compound	space group	theory	formation energy [eV/atom]
monoclinic Zn$_5$Ag$_3$Al$_4$	#8	r2SCAN	0.02